Calculated properties

| Compound | Space group | Case | Method | Calculated E_gap [eV] |
|---|---|---|---|---|
| Mg2La3Ag | P4/mmm, no. 123 | - | r2SCAN+SOC | 0.00 |
| MnPtCuAl | F-43m | (110) surface, 10.6 Å film | HSE06 | 0.00 |
| Be2ZnHgS4 | Pm | - | PBEsol+D3 | 1.67 |
| CaBi2F8 | - | (100) thin film, ca. 8 Å thick, in the ordered crystal's own setting, outermost F sites occupied by Cl | HSE06 | 1.73 |
| LaRh2CoGa4(11-20) slab | R-3m, no. 166 | slab thickness = 10.4 Å | HISS | 0.00 |
| Nb4VIr5(110) slab | P4/mmm, no. 123 | slab thickness = 8.0 Å | HISS | 0.00 |
| Y3Sc7(010) slab | C2/m, no. 12 | slab thickness = 7.0 Å | HISS | 0.00 |
| Hf2Pd2Au | - | (001) film, about 10 Å thick (on the ordered crystal's own axes), with Cu for the outermost Au | HSE06 | 0.00 |